* gas-phase reaction Ti(NMe2)3(StBu) → Ti(NMe2)3 + StBu: PBE0-D3(BJ) interatomic distance from titanium to the sulfur atom of the leaving ligand in the reactant 2.345 Å, total Wiberg-Mayer bond index to the leaving ligand 0.85, relaxed force constant of the cleaved bond, before cleavage 156 N/m, QTAIM charge of the leaving ligand in the reactant -0.60 e, vertical electronic dissociation energy (unrelaxed fragments) 367 kJ/mol
* the gas-phase reaction TiCl3(SMe) → TiCl3 + SMe: PBE0-D3(BJ) interatomic distance from titanium to the sulfur atom of the leaving ligand in the reactant 2.231 Å, total Wiberg-Mayer bond index to the leaving ligand 1.21, relaxed force constant of the cleaved bond, before cleavage 232 N/m, QTAIM charge of the leaving ligand in the reactant -0.34 e, vertical electronic dissociation energy (unrelaxed fragments) 287 kJ/mol